{"compound": "ordered W0.5Mo0.5Ge0.5Si1.5", "space_group": "Cmcm", "system": "(010) surface, d_slab = 11.9 Å", "method": "GAM", "electron work function [eV]": 4.28}
{"compound": "Cr3TiTe8", "space_group": "R-3m", "system": "2D slab, 1 monolayer", "method": "TM", "remark": "doubtful", "electron work function [eV]": 5.18}
{"compound": "Zr2RuGe2", "space_group": "P4/mbm", "system": "(100) surface, 16.1 Å film", "method": "PBEsol", "electron work function [eV]": 3.99}
{"compound": "TiTe4", "system": "(110)-cut slab, approximately 14 Å thick", "method": "r2SCAN", "electron work function [eV]": 4.43}
{"compound": "Mo8NbTa2", "space_group": "C2/m", "system": "(001) surface, d_slab = 6.8 Å", "method": "r2SCAN", "electron work function [eV]": 3.72}
{"compound": "InRh2U2", "space_group": "P4/mbm", "system": "(100) surface, d_slab = 3.8 Å", "method": "r2SCAN", "electron work function [eV]": 3.32}
{"compound": "ordered CoGa0.5Al0.5", "space_group": "Fm-3m", "system": "(110) surface, d_slab = 4.0 Å", "method": "PBEsol", "electron work function [eV]": 4.73}
{"compound": "ordered CoGa0.8Al0.2", "space_group": "P4/mmm", "system": "(110) surface, d_slab = 6.0 Å", "method": "PBEsol", "electron work function [eV]": 4.95}
{"compound": "CTa2", "system": "(11-20)-cut slab, thickness ~8 Å, Cr replacing the outermost Ta atoms", "method": "PBEsol", "electron work function [eV]": 4.27}
{"compound": "Zn5Ni4Ir", "space_group": "P4/mmm", "system": "(110) surface, d_slab = 4.1 Å", "method": "LDA", "electron work function [eV]": 4.58}
{"compound": "Rh4YGe2", "space_group": "P42/mnm", "system": "(001) surface, d_slab = 7.7 Å", "method": "HISS", "electron work function [eV]": 4.44}
{"compound": "BiSn2Ag", "space_group": "P21/m", "system": "(001) surface, d_slab = 11.1 Å", "method": "r2SCAN", "electron work function [eV]": 4.13}
{"compound": "HfNi2Cu", "space_group": "I4/mmm", "system": "(100) surface, 3.8 Å film", "method": "AM05", "electron work function [eV]": 3.65}
{"compound": "Zr2HfN", "space_group": "R-3m", "system": "(11-20) surface, d_slab = 9.6 Å", "method": "r2SCAN", "electron work function [eV]": 3.08}
{"compound": "Zn2AgPd8", "system": "(010)-cut slab, thickness ≈ 10 Å, indices referred to the ordered cell, Pt substituted for the outermost Pd", "method": "HSE06", "electron work function [eV]": 5.25}
{"compound": "Pd3Pt4Sb", "space_group": "I4/mmm", "system": "(100) surface, d_slab = 7.9 Å", "method": "HSE06", "electron work function [eV]": 5.12}
{"compound": "La3Ni2N3P2", "space_group": "I4/mmm", "system": "(100) surface, 7.5 Å film", "method": "HSE06", "electron work function [eV]": 2.77}
{"compound": "Fe3V2Ta", "space_group": "P4/mmm", "system": "(110) surface, d_slab = 9.9 Å", "method": "r2SCAN+rVV10", "electron work function [eV]": 4.76}
{"compound": "Sn3Au3K", "space_group": "Pmmn", "system": "(100) surface, d_slab = 9.3 Å", "method": "HSE06", "electron work function [eV]": 3.84}
{"compound": "Ru2BaGe2", "space_group": "Fddd", "system": "(010) surface, d_slab = 15.7 Å", "method": "PBEsol", "electron work function [eV]": 3.92}
{"compound": "AlMnSi", "space_group": "I4mm", "system": "(110) surface, d_slab = 4.2 Å", "method": "rVV10", "electron work function [eV]": 4.42}
{"compound": "MgRuGa2", "space_group": "P21/c", "system": "(010) surface, 11.1 Å film", "method": "LDA", "electron work function [eV]": 4.57}
{"compound": "NbZrN", "space_group": "P4/nmm", "system": "(110) surface, d_slab = 9.3 Å", "method": "HSE12s", "electron work function [eV]": 3.75}
{"compound": "Cu5Pt4Co", "space_group": "P-1", "system": "(100) surface, d_slab = 8.5 Å", "method": "PBEsol", "electron work function [eV]": 5.09}